First-principles data

crystal & system & method & shortest N-Ru distance (adsorbate N, surface Ru) [Å] & nitrogen–hydrogen bond length in the adsorbate [Å] & d_N–N of the adsorbed species [Å] \\
\hline
N₂H₄ on PF₃/Ru(0001) at a precoverage of 2.9 PF₃/nm² & 1.02 nm² cell & rev-vdW-DF2 & 2.19 & 1.03 & 1.48 \\